DFT results

transition-state theory on r²SCAN+rVV10 run on bare Ru(0001), (benzene)(1,3-cyclohexadiene)ruthenium adsorbed on a full inhibitor layer of (dimethylamino)trimethylsilane (bound by SiMe3(NMe2) → SiC5H14N* + ½ H2; 1.9 per nm²), less one molecule per cell,, 1.57 nm² cell (remark: not checked against measurements; with estimated vibrations) finished: Arrhenius activation energy of molecular desorption (250 °C) = 2.14 eV, log10 of the prefactor of molecular desorption in s⁻¹ (250 °C) = 18.1, log10 of the rate constant of molecular desorption in s⁻¹ (150 °C) = -7.4, log10 of the rate constant of molecular desorption in s⁻¹ (250 °C) = -2.4, log10 of the rate constant of molecular desorption in s⁻¹ (350 °C) = 0.8
HSE06-D3(BJ)//r²SCAN+rVV10 run on Si(110), with one H on each top Si atom, etch step (*Si)(*SiH)2SiH + HCl(g) → (*Si)(*SiH)SiHCl + *SiH2 (HCl breaking the Si-Si chain bond), 1.25 nm² cell (remark: r2SCAN+rVV10 missed its lab check on barriers) finished: activation barrier (from the adsorbed state) = 1.91 eV, transition-state energy (relative to the separated reactants) = 1.74 eV, reverse barrier = 1.63 eV, overall barrier (largest rise from any state to a later one) = 1.91 eV
DD-PBE0 on HSE06 geometries run on monoclinic HfO2 (space group P2_1/c, no. 14), H_i-Al_Hf pair, charge -1, spin 1/2, about C1 symmetry, nucleus: Hf with 7 O at 2.05 to 2.36 Å and 1 H at 2.56 Å, with the most spin (remark: hardly checked against measurements for such a metal; this charge is never the stable one; the orbital term is left out, and may be large; the isotropic part lacks core polarization) finished: isotropic ¹⁷⁷Hf hyperfine coupling a = -15.0 MHz, axial ¹⁷⁷Hf hyperfine coupling b (A∥ = a + 2b) = 6.88 MHz
ωB97M-V//PBE0-D3(BJ) run on gas-phase reaction La(iPr-amd)3 → La(iPr-amd)2 + iPr-amd, iPr-amd: N,N'-diisopropylacetamidinato (remark: not checked against measurements; the functionals disagree widely) finished: bond dissociation enthalpy at 298 K = 490.9 kJ/mol, Gibbs energy of reaction at 298 K and 1 bar = 422 kJ/mol, Gibbs energy of reaction at 500 K and 1 bar = 373 kJ/mol, Gibbs energy of reaction at 700 K and 1 bar = 323 kJ/mol
transition-state theory on CCSD(T)//PBE0-D3(BJ) run on gas-phase reaction Cd(OEt)2 → CdH(OEt) + MeCHO (remark: not checked against measurements) finished: log10 of the high-pressure rate constant in s⁻¹ (200 °C) = -2.7, log10 of the high-pressure rate constant in s⁻¹ (300 °C) = 0.1, log10 of the high-pressure rate constant in s⁻¹ (400 °C) = 2.1
r²SCAN + one-dimensional multiphonon theory with HSE06 coupling run on baddeleyite (ZrO2), Te_O defect, O site, CN = 4 (Zr), d_avg = 2.21 Å, M = 1 μB (q = +3), 0 μB (q = +2), metastable at q = +2 (remark: it has rearranged away from the named sites; one charge is never the lowest (negative U); from an extrapolated curve; other routes probably dominate; such values missed their lab check badly, and real capture can be far faster) finished: direct multiphonon capture cross-section at 300 K (electron capture at charge +3) = 1.9e-17 cm²
harmonic transition-state theory on RPBE//rev-vdW-DF2 run on reaction HCl* → Cl* + H* on Mo/Si-terminated tetragonal MoSi2(110) (remark: the saddle is mainly another motion than the bond's breaking) finished: log10 of the forward rate constant in s⁻¹ (200 °C) = 13.0, log10 of the forward rate constant in s⁻¹ (300 °C) = 13.1, log10 of the forward rate constant in s⁻¹ (400 °C) = 13.0, log10 of the backward rate constant in s⁻¹ (300 °C, per site at unit coverages) = 3.2, log10 of the reaction probability per collision from the gas (300 °C) = -1.4
r²SCAN+rVV10 run on parallel bilayer of WSe2 with its upper layer shifted 5/12 of the cell's long diagonal from AbA AbA stacking, under a vertical pressure of 2 GPa, sites lettered from the bottom, anions in capitals, AbA BcB is at 1/3 (remark: not checked against measurements) finished: energy (enthalpy) relative to AbA BcB stacking = 14.75 meV per unit cell, interlayer spacing between the facing atomic planes = 3.114 Å, electrostatic potential step (vacuum above minus below) = -48.3 mV